{"formula": "V2FePt6 intermetallic", "sg": "P-62m", "case": "(10-10)-oriented surface, 12.7 Å film", "xc": "PBEsol", "remark": "not the ground state; doubtful: the cells may be in different spin or electronic states, so their differences needn't come from the stated change", "WF [eV]": 5.19}
{"formula": "Ta2Te2Se", "sg": "Pm", "xc": "SOGGA", "remark": "doubtful: it includes the strain energy of another functional's geometry", "energy of mixing ΔE_mix (reference states: Ta2Se3 and Ta2Te3, both in space group P21/m) [meV atom⁻¹]": 29.39}
{"formula": "AgCu3Al2 intermetallic", "sg": "P3m1", "xc": "PET-OMAD-S (machine-learned potential)", "lowest optical phonon frequency at Γ (imaginary shown as negative) [cm-1]": 47.19}
{"formula": "ordered In0.5Ga0.5Se", "sg": "P3m1", "xc": "PBEsol+D3", "remark": "doubtful: it includes the strain energy of another functional's geometry", "formation energy from the elements [eV per atom]": -0.51}
{"formula": "SrMg2In9 intermetallic", "sg": "P4/mmm", "case": "neutral Sr antisite on the Mg site, 24-atom cell, from the pure elements", "xc": "PBEsol", "energy of formation [eV]": -0.97}
{"formula": "Ti3ZnAl intermetallic", "sg": "Cmcm", "xc": "vdW-DF-cx", "electronic density of states near the Fermi level (within about 0.2 eV) [states/eV per atom]": 1.002}
{"formula": "YSc2Cu", "case": "(110) film, about 8 Å thick (on the ordered crystal's own axes)", "xc": "MS0", "electronic density of states near the Fermi level (within about 0.2 eV) [states/eV per atom]": 1.230}
{"formula": "FeSi", "sg": "Pm-3m", "case": "Sn substituting for Si, 1 in 16", "xc": "r2SCAN", "substitution energy E_sub [eV]": 3.32}
{"formula": "niobium zirconium titanium arsenide (NbZrTi2As2)", "sg": "Cmcm", "xc": "r2SCAN", "formation energy from the elements [eV per atom]": -0.91}
{"formula": "lanthanum zinc platinum oxide (La2ZnPtO6)", "sg": "R-3", "xc": "SevenNet-0 (machine-learned potential)", "V/N [Å³ per atom]": 12.9}
{"formula": "Sc3NiGa3Ge2", "sg": "P31m", "case": "Pb substituting for Ge, 1 in 6", "xc": "r²SCAN-L", "remark": "doubtful: it includes the strain energy of another functional's geometry", "substitution energy E_sub [eV]": 1.58}
{"formula": "zirconium titanium oxide (Zr6Ti12O)", "sg": "R-3m", "case": "(0001)-oriented surface, 9.6 Å film", "xc": "PBEsol", "calculated E_gap [eV]": 0.00}
{"formula": "Cu2SiSe3", "sg": "Imm2", "case": "neutral Ar interstitial, 30-atom cell, from the pure elements", "xc": "r²SCAN+SOC", "remark": "doubtful: it includes the strain energy of another functional's geometry", "energy of formation [eV]": 3.96}
{"formula": "Ra2PbTeO6", "sg": "Fm-3m", "case": "(110) surface, 9.2 Å film", "xc": "HISS", "remark": "doubtful: it includes the strain energy of another functional's geometry", "surface energy γ [J/m2]": 0.75}
{"formula": "barium aluminum sulfide", "case": "(100) film, about 8 Å thick (on the ordered crystal's own axes), with O for the outermost S", "xc": "r2SCAN", "electron affinity (EA) [eV]": 2.11}
{"formula": "rock-salt SnAs", "sg": "Fm-3m", "case": "(110) surface, 12.1 Å film", "xc": "r2SCAN", "WF [eV]": 4.61}